lone N ad-atom on Al(111) by r²SCAN+rVV10 -> shortest distance to an Al atom at the transition state of the lowest-barrier hop 1.82 Å, transition-state height above the clean surface's topmost atom, for the lowest-barrier hop 0.57 Å, magnitude of the adatom's Hirshfeld magnetic moment (spin only) at the easiest hop's transition state 0.00 Bohr magnetons
reaction 5 TaF5(g) + 37/8 Si2Cl6(g) + 111/8 H2(g) → Ta5Si3(s) + 25/4 SiF4(g) + 111/4 HCl(g) by RPBE//rev-vdW-DF2 (remark: this method missed its lab check, putting depositions too far uphill) -> E_elec(products) − E_elec(reactants) 11.06 eV, Gibbs free energy of reaction at 200 °C and 1 bar partial pressure of each gas 4.44 eV, Gibbs free energy of reaction at 300 °C and 1 bar partial pressure of each gas 3.06 eV, Gibbs free energy of reaction at 400 °C and 1 bar partial pressure of each gas 1.70 eV
titanium nitride (TiN) (space group Fm-3m), C dopant at an N lattice site, cation-plane coherent TB on (111), by PBEsol on r²SCAN geometries (remark: not checked against measurements; the reference site may not be converged) -> segregation energy at the site closest to the fault plane (negative = bound) 0.073 eV, segregation energy at the lowest-energy site near the fault (negative = bound) -0.022 eV
aqueous conversion of [Co(NH3)2(H2O)4]²⁺ (octahedral, quartet) to [Co(NH3)2(H2O)3]²⁺ (trigonal bipyramidal, quartet), balanced by liquid water by LC-ωPBE-D3(BJ)/SMD//B3LYP-D4 with no outer waters (remark: not checked against measurements) -> ΔG⦵ at 25 °C 3.8 kJ/mol
wurtzite GaN(0001) film sandwiched between N-terminated TaN(111) electrodes under short-circuit conditions, 8 cation planes thick, rock-salt TaN strained to fit the film, abrupt single-domain model, planes counted from the interface that the polarization points away from by r²SCAN+rVV10 (remark: not checked against measurements; an electrode reconstructed) -> out-of-plane polar offset Δz(cation–anion) at cation plane 7 0.63 Å, out-of-plane polar offset Δz(cation–anion) at cation plane 8 0.62 Å
2H-WS2 (P63/mmc) with As on 1% of the S sites (3.7×10²⁰ cm⁻³), bulk layered crystal, periodic array of neutral dopants, at the undoped r2SCAN+rVV10 lattice, no spin-orbit coupling by LAK on r²SCAN+rVV10 geometries (remark: the same calculation in HSE06 missed its lab check) -> calculated shift in band-gap energy when the undoped host is given as many holes, balanced by a uniform negative background charge 0.002 eV, hole optical effective mass (undoped host, same hole concentration, jellium background) 0.693 m_e, unscreened plasma frequency ħω_p (undoped host, same hole density, compensating jellium) 0.856 eV
Ar + I system (two neutral atoms in free space), lowest electronic state found, the interaction energy over the bare nuclei's repulsion by scalar-relativistic r²SCAN (remark: not checked against measurements) -> ratio of the interatomic potential to the unscreened nuclear Coulomb repulsion at 1.2 Å 0.00759, ratio of the interatomic potential to the unscreened nuclear Coulomb repulsion at 1.3 Å 0.00567, ratio of the interatomic potential to the unscreened nuclear Coulomb repulsion at 1.4 Å 0.00422, ratio of the interatomic potential to the unscreened nuclear Coulomb repulsion at 1.5 Å 0.00317, ratio of the interatomic potential to the unscreened nuclear Coulomb repulsion at 1.6 Å 0.00241, ratio of the interatomic potential to the unscreened nuclear Coulomb repulsion at 1.8 Å 0.00141
amorphous Si3N4 film surface with NH2 and NH site densities of 4.3 and 4.3 nm⁻², respectively, reaction [C2H3O2]* + Hf(NMe2)4 → NMe2* + [C2H3O2]Hf(NMe2)3 (Hf(NMe2)4 = tetrakis(dimethylamido)hafnium) at a full inhibitor layer of acetic acid (bound by AcOH + NH2* → C2H3O2* + NH3; 4.3 per nm²), 1.16 nm² cell, gas at 10 Pa by transition-state theory on rev-vdW-DF2//r²SCAN+rVV10 (remark: not checked against measurements; an unconfirmed saddle; its edge-sharing tetrahedra may be unusually reactive; one patch of a glass that a learned potential made; the slab has a lower form; with estimated vibrations) -> log10 of the rate constant from the adsorbed state in s⁻¹ at 250 °C -8.0
SiH2Cl2 + AlI3 → SiHCl2I + AlHI2 (gas-phase ligand exchange) by ωB97X-D3(BJ) -> reacting Si-H bond length in reactant 1 1.47 Å, MBO of the reacting Si–H bond in reactant 1 0.94, q_Hirshfeld(Si) in the first reactant 0.35 e, length of the reacting Al–I bond in the second reactant 2.43 Å, MBO(Al–I) for the reacting bond in the second reactant 1.29, Hirshfeld (stockholder) charge of aluminum in the second reactant 0.35 e
CH2OH* dissociation to HCHO* + H* on Si-terminated RhSi(011), a MnP-type structure indexed with b < a < c by rev-vdW-DF2 (remark: not checked against measurements) -> ΔE of reaction with adsorbates at infinite separation -0.45 eV
(B, Y)-codoped w-AlN with B on 16.7% and Y on 16.7% of cation sites, stress-free, one quasi-random Al32B8Y8N48 cell, single domain by r²SCAN+rVV10 (remark: not checked against measurements) -> piezoelectric coefficient e33 1.82 C m⁻², piezoelectric coefficient e31 -0.49 C m⁻², piezoelectric coefficient e15 -0.38 C m⁻², clamped-film piezoelectric coefficient e31,f -1.20 C m⁻²
amorphous InGaO_x (In/Ga = 1/2), Ga atom (bonded to 6 O; 2.85 Å from the defect) at interstitial H (charge -1; as H on metal; nearest metals Ga at 1.8 Å, In at 1.9 Å, In at 2.7 Å, Ga at 2.9 Å and Ga at 3.4 Å) by HSE06 on r²SCAN geometries (remark: such values missed their lab check; a learned potential made the glass; usually not the lowest form at this charge) -> ⁷¹Ga quadrupolar coupling constant C_Q 30.0 MHz